Simulation summary

Crystal	System	Method	Remark	Initial-state O 1s binding-energy shift (relative to its element's mean in the defect-free film) [eV]	Initial-state O 1s binding-energy shift (relative to the same atom without the defect) [eV]
non-crystalline InGaZnO4 formed by cooling at 270 kelvin per picosecond	O atom (bonded to 1 In and 2 Ga; 2.26 Å from the defect) at an O vacancy (charge 0; the missing O was bonded to 1 In, 1 Ga and 2 Zn; nearest metals Ga at 1.5 Å, Zn at 1.8 Å, In at 2.3 Å, Zn at 2.6 Å and Ga at 3.4 Å)	r2SCAN	not checked against measurements; a learned potential made the glass; the structure isn't a minimum in HSE06; includes a lasting rearrangement of the glass; with the core hole its sign may differ	-0.10	0.10